r2SCAN+rVV10 shifted to the HSE06 gap predicts that orthorhombic Rb2LiAsS4 (space group Fddd) has a direct absorption onset at α = 1 μm⁻¹ of 3.48 eV, a theoretical energy difference ΔE (absorption onset minus band gap) of 0.24 eV, a direct absorption onset at α = 10 μm⁻¹ of 3.95 eV, a linear absorption coefficient (direct transitions, 589 nm) of 0.00 per μm and an ideal solar cell efficiency for a 0.5 μm thick absorber with direct absorption only of 1.5 %.